Computed values

Formula  Symmetry  Case  Theory  Result
Zn₂SSe  #26  neutral Se vacancy defect (site 2 of 2), 32-atom supercell, elemental reference states  r2SCAN+D4  formation energy E_f 3.64 eV
CuAsSe₂  #33  (100) facet, 3.8 Å thin film  HISS  electron affinity χ 4.27 eV
Y4SiSe3  I4/mmm  -  MACE-MPA-0 (machine-learned potential)  bulk modulus B_0 72 GPa
Pt₃In  #139  (100) facet, 6.1 Å thin film  DFT (PBEsol)  surface energy σ 1.67 J/m2